Simulation summary

1. In2Zn2Mg2Sr (space group No. 166), (11-20) face, slab thickness = 6.9 Å: HSE06 (remark: doubtful) work function 3.8 eV
2. Ba2SrFe2SnO9 (space group P-3m1): MACE-MPA-0 (machine-learned potential) (remark: doubtful: the cell and its end members may not have kept one structure) energy of mixing from Sr3Fe2SnO9 and Ba3Fe2SnO9 in the P-3m1 structure 0.819 meV/atom
3. Pb5SSe2Te2 (space group No. 12): PET-MAD-S 1.6 (machine-learned potential) lowest optical phonon at the zone centre (negative if imaginary) 23.70 cm⁻¹
4. SrGeSe3 (space group C2/m): PBEsol transverse speed of sound in a polycrystal 1.755 km/s, elastic Debye temperature 194.4 K
5. rubidium perrhenate (space group No. 88), (001) face, slab thickness = 9.7 Å: AM05 ionization potential 7.3 eV
6. AlNi2P (space group No. 14), (010) face, slab thickness = 8.2 Å: PBEsol density of states within about 0.2 eV of the Fermi level 0.543 states/eV per atom
7. Si2CGe (space group Fmm2), (110) surface, 8.1 Å film: r2SCAN ionization potential 4.7 eV
8. Zn8Ag2Ir (space group No. 71), (010) face, slab thickness = 10.1 Å: LDA (remark: doubtful: it includes the strain energy of another functional's geometry) surface energy 1.8 J/m²
9. AlCo6Mo (space group No. 187), neutral cobalt vacancy (V_Co) (site 2 of 2), 24-atom supercell: PBEsol mean outward shift of the defect site's first shell of neighbours -0.019 Å, largest shift of a host atom 0.090 Å
10. Ti4HfN4 (space group No. 87), (001) face, slab thickness = 6.3 Å: PBEsol calculated band gap 0.0 eV
11. Sn4CoMn (space group No. 12), rhodium replacing cobalt (Rh_Co), on 1 of 4 sublattice sites: PET-OMat-S (machine-learned potential) (remark: doubtful) substitution energy -1.1 eV
12. MoZn3N4 (space group No. 31), carbon replacing nitrogen (C_N) (site 2 of 3), on 1 of 16 sublattice sites: HSE06 calculated widest gap near the Fermi level 1.889 eV, calculated gap between filled and empty levels 1.022 eV, net spin moment of the cell 1 μB, largest spin moment on one atom 0.280 μB